Simulation summary

At the a collision-limit estimate on r²SCAN-D4//PBE0-D3(BJ) with Lindemann falloff level, the gas-phase reaction CH3NCNCH3 → CH3NC + CH3N (remark: not checked against measurements; the products need a change of spin) shows a log10 of an upper bound on the rate constant in s⁻¹ (300 °C, in 100 Pa of N2) of -12.6.
At the RPBE//rev-vdW-DF2 level, RuF3 adsorbed on Al-terminated RuAl(100) (remark: the same calculation in rev-vdW-DF2 missed its lab check on binding energies; some starts fell apart, so it may be short-lived) shows a harmonic free energy of adsorption at 10 Pa (200 °C) of -4.08 eV, a harmonic free energy of adsorption at 10 Pa (300 °C) of -3.77 eV and a harmonic free energy of adsorption at 10 Pa (400 °C) of -3.47 eV.